Simulation summary

With r2SCAN+rVV10, we obtain for NiCp2 adsorbed on bare CoSi2(111), ending in a Si-Co-Si trilayer (coverage 0.91 per nm², intact) (remark: partly dissociated, with a bond stretched by over 18%) a min. d(Ni–Co), adsorbate Ni to surface Co of 2.77 Å, a min. d(Ni–Si), adsorbate Ni to surface Si of 2.30 Å, a min. d(C–Co), adsorbate C to surface Co of 2.19 Å, a min. d(C–Si), adsorbate C to surface Si of 2.00 Å, a min. d(H–Co), adsorbate H to surface Co of 1.71 Å and a largest Δr(Ni–C) upon adsorption of 1.988 Å.